Formula; Symmetry; System; Theory; Remark; Result
the aqueous cleavage of the Si-O bond of Si(OSiH3)3-OSiH3 (a cluster model of SiO2) by F⁻; -; 3 further explicit waters, etchant at 1 mol/L, associative path; ωB97M-V/SMD//B3LYP-D4; "this method missed its lab check; in ωB97M-V/SMD it lies below a neighboring minimum, so is no barrier from that side"; free energy of the Si–F bond-forming transition state TS1 relative to the isolated reactants at 25 °C 42.7 kJ/mol
reactant complex of the gas-phase ligand exchange Pt(CH3)3Cp + AlH3 → PtH(CH3)2Cp + AlH2(CH3); -; singlet; ωB97M-V//ωB97X-D3(BJ); not checked against measurements; relative enthalpy at 298 K (vs. separated reactants) -65.6 kJ/mol
amorphous In-Ga-Zn-O (In:Ga:Zn = 10:1:1); -; "O atom (bonded to 3 In; to 4 In without the defect; 3.90 Å from the defect) at an O vacancy holding one H (charge -1; as H on metal; the missing O was bonded to 2 In and 1 Ga; nearest metals Ga at 2.0 Å, In at 2.7 Å, In at 3.0 Å, In at 3.1 Å and In at 3.4 Å)"; HSE06 on r2SCAN geometries; "such values missed their lab check; a learned potential made the glass; it may ionize in a larger cell; metals trap two of the electrons, and in HSE06 such forms are almost never as stable as charge +1; includes a lasting rearrangement of the glass"; electric quadrupole coupling constant C_Q of the O-17 nucleus 6.57 MHz
gaseous Ga2(NMe2)4(Me)2 in the saturated vapor over solid Ga2(NMe2)4(Me)2; -; molecular crystal, space group P21/c, 4 formula units per primitive cell, an ordered model of a disordered crystal; r2SCAN-D4//rev-vdW-DF2; "the same calculation in rev-vdW-DF2 missed its lab check on differences between like compounds; melting and decomposition are ignored; this method overstates metal-organics' vapor pressures, on average over tenfold"; mole fraction in the saturated vapor at a total pressure of 1 Torr 1
amorphous TiO2 surface with an OH density of 4.1 nm⁻²; -; reaction O-H* + HfI4 → O-HfI3* + HI, 1.46 nm² cell, gas at 10 Pa; transition-state theory on ωB97M-V//r2SCAN+rVV10; "r2SCAN+rVV10 missed its lab check on sticking probabilities; one patch of a glass that a learned potential made"; "Arrhenius parameter Ea for the rate constant from the adsorbed state at 250 °C 0.63 eV; log10 of the forward rate constant from the adsorbed state (s⁻¹) at 250 °C 6.8; log10 kr (reverse reaction, kr in s⁻¹) at 250 °C 9.8; log10 of the reaction probability at 250 °C 0.0"
Ti; P63/mmc, hexagonal; silicon interstitial (Si_i); PBEsol on r2SCAN geometries; not checked against measurements; impurity formation energy of Si with μ_Si = E_bulk(Si) 0.67 eV
Ru(0001) + 1.0 Cl nm⁻² (terrace); -; etch step *RuCl3 + *Cl → RuCl4(g) (the Ru is an adatom, and takes Cl from the terrace), 1.01 nm² cell; RPBE//r2SCAN+rVV10; "not checked against measurements; a structure isn't fully relaxed; the initial surface has a lower form; the open-shell product is less sure"; E_rxn to the isolated products 4.00 eV
SiGe (F-43m) with Sn on 3.7% of the Si sites (8.7×10²⁰ cm⁻³); -; ordered alloy, periodic array of neutral dopants, at the undoped r2SCAN lattice, no spin-orbit coupling; TASK on r2SCAN geometries; the same calculation in HSE06 missed its lab check; calculated doped-minus-undoped band gap difference using the host-like band edges -0.053 eV
CoSi2(111) (bare, Si-Co-Si termination); -; reaction MoO2Cl2 → MoO2Cl* + Cl*, 1.10 nm² cell; r2SCAN+rVV10; "not checked against measurements; other bonds change too"; ΔEr for forming the adsorbed products from the non-interacting reactants -3.38 eV
gas-phase ion-pair dissociation e⁻ + AlH2Br → AlH2⁺ + Br⁻ + e⁻; -; -; r2SCAN-D4//ωB97X-D3(BJ); not checked against measurements; reaction threshold energy from thermochemistry at 0 K 8.34 eV
sapphire (Al2O3); -; tungsten interstitial (W_i), charge +1, spin 1/2, about Ci symmetry, nucleus: Al with 6 O at 1.83 to 1.98 Å, 3.69 Å from the atom with the most spin, mean of 2 alike; r2SCAN on HSE06 geometries; -; Voronoi atomic spin population ρ 0.001 electrons
gaseous La(SH)2⁺; -; cation of: bis(sulfanyl)lanthanum; ωB97M-V//ωB97X-D3(BJ); -; spin multiplicity of the ground state 1